With DFT (PBE), we obtain for the Ga$_2$RhRu (110) surface in No. 225 (t$_{film}$ = 10.6 Å) an electronic density of states near the Fermi level (within about 0.2 eV) of 0.460 states/eV per atom.

Calculations on the (001) surface of WPt in Pmma (19.9 Å film) with DFT (PBE) yield an electronic density of states near the Fermi level (within about 0.2 eV) of 0.725 states/eV per atom.

With DFT (PBE), we obtain for the ReNbSi (10-10) surface in No. 189 (t$_{film}$ = 6.0 Å) an electronic density of states near the Fermi level (within about 0.2 eV) of 1.015 states/eV per atom.

Calculations on the (010) surface of TiVSi4 in Amm2 (3.5 Å film) with DFT (PBE) yield an electronic density of states near the Fermi level (within about 0.2 eV) of 1.260 states/eV per atom.

With r2SCAN+SOC, we obtain for a (110) thin film of AuPd (roughly 10 Å in thickness, a {100} face of the cubic parent, outermost gold substituted with silver) (remark: doubtful) an electronic density of states near the Fermi level (within about 0.2 eV) of 0.673 states/eV per atom.

Calculations on B2 FeCo in No. 221 with DFT (PBE) yield an electronic density of states near the Fermi level (within about 0.2 eV) of 0.748 states/eV per atom, an average Fermi velocity of 3.745 10⁵ m/s, a near-E$_F$ spin polarization of -58.19 % and a highest spin magnetic moment among all atomic sites of 2.742 Bohr magnetons. As measured, FeCo (Pm-3m) has an ordered moment of 2.8 μB (for Fe, ordered alloy, approximate, neutron diffraction and magnetization).

With DFT (PBE), we obtain for the ordered NiGe$_{0.5}$Si$_{0.5}$ (010) surface in No. 26 (t$_{film}$ = 11.2 Å) an electronic density of states near the Fermi level (within about 0.2 eV) of 0.498 states/eV per atom.

Calculations on the (311) surface of Mg in Fm-3m (9.5 Å film) with WC yield an electronic density of states near the Fermi level (within about 0.2 eV) of 0.522 states/eV per atom.